Calculated properties

We ran PET-OMat-S (machine-learned potential) on the (100) face of MnAuZn₂ (I4̄m2) (4.0-Å-thick slab) and found that its surface energy is 1.06 J/m2.
We ran vdW-DF2 on the (110) face of Mg₂PtSn (P4/mmm) (4.4-Å-thick slab) and found that its surface energy is 0.59 J/m2.
When the (110) face of YZr₂Ga (Cmcm) (8.3-Å-thick slab) is calculated with hybrid DFT (HSE06) (remark: doubtful: it includes the strain energy of another functional's geometry), the surface energy is 1.56 J/m2.
We ran SG4 on the (001) surface of Ag4ZnIn2 (C2/m) (14.6 Å film) and found that its surface energy is 0.71 J/m2.
When the (110) surface of KTaN2 (I-42d) (6.1 Å film) is calculated with DFT (PBEsol), the surface energy is 1.79 J/m2.
We ran EAM (force field) on the (100) face of TaPd₂Cu (I4/mmm) (7.7-Å-thick slab) and found that its surface energy is 1.65 J/m2.
When the (110) face of RbKCdO₂ (I4mm) (11.3-Å-thick slab) is calculated with WC (remark: doubtful: it includes the strain energy of another functional's geometry), the surface energy is 0.25 J/m2.
We ran DFT (PBEsol) on the (001) face of Ag₄Al₇ (C2/m) (13.1-Å-thick slab) and found that its surface energy is 1.17 J/m2.
When the (110) face of CrNi₅Zn₄ (P4/mmm) (3.6-Å-thick slab) is calculated with hybrid DFT (HSE06) (remark: doubtful: it includes the strain energy of another functional's geometry), the surface energy is 1.77 J/m2.
We ran MACE-MPA-0 (machine-learned potential) on the (110) face of Zr₅Fe₄Rh (P4/mmm) (4.5-Å-thick slab) and found that its surface energy is 1.65 J/m2.
When the (112̄0) face of HfZr₂TiN₄ (P3m1) (7.7-Å-thick slab) is calculated with PET-MAD-S 1.6 (machine-learned potential), the surface energy is 2.59 J/m2.
We ran PET-OMat-S (machine-learned potential) on the (001) face of VNiGe (P2₁/m) (20.1-Å-thick slab) and found that its surface energy is 2.45 J/m2.
We ran DFT (r2SCAN) on the (112̄0) face of Zr₂Ni₃CuGa₂ (P3m1) (8.2-Å-thick slab) and found that its surface energy is 2.04 J/m2.
When the (100) face of Au₄Si (C222₁) (11.7-Å-thick slab) is calculated with MACE-MPA-0 (machine-learned potential) (remark: doubtful), the surface energy is 0.79 J/m2.
When the (101) surface of YRhPO (P4/nmm) (10.5 Å film) is calculated with hybrid DFT (HSE06) (remark: doubtful: it includes the strain energy of another functional's geometry), the surface energy is 0.96 J/m2.
We ran WC on the (100) surface of Cs2CaClI3 (Immm) (10.7 Å film) (remark: doubtful: it includes the strain energy of another functional's geometry) and found that its surface energy is 0.15 J/m2.
We ran DFT (PBEsol) on the (110) surface of Ti3RhZn2 (P4mm) (8.8 Å film) and found that its surface energy is 1.94 J/m2.
When the (112̄0) face of InGa₃N₂As₂ (R3m) (5.4-Å-thick slab) is calculated with DFT (PBEsol), the surface energy is 0.36 J/m2.
When the (101) surface of MoPt3Cu2 (P4/mmm) (10.7 Å film) is calculated with r2SCAN+SOC (remark: doubtful: it includes the strain energy of another functional's geometry), the surface energy is 2.22 J/m2.
When the (010) surface of Sn6AsTe3S2 (C2/m) (6.4 Å film) is calculated with DFT (PBEsol), the surface energy is 0.40 J/m2.
When the (010) face of Ir₅Rh₄ (Immm) (8.1-Å-thick slab) is calculated with DFT (r2SCAN), the surface energy is 3.05 J/m2.
When the (001) face of V₁₁Co (Immm) (12.3-Å-thick slab) is calculated with DFT-LDA (remark: doubtful: it includes the strain energy of another functional's geometry), the surface energy is 3.11 J/m2.
When the (101̄0) face of CaY₂Cu₆ (P6/mmm) (12.5-Å-thick slab) is calculated with AM05 (remark: doubtful: it includes the strain energy of another functional's geometry), the surface energy is 1.65 J/m2.
We ran PET-MAD-S 1.6 (machine-learned potential) on the (010) surface of La2Mo2C3 (C2/m) (5.1 Å film) and found that its surface energy is 1.64 J/m2.